First-principles data

La2Co2NiPt (space group Imm2)
functional: GAM
total magnetic moment per atom: 0.36 μB per atom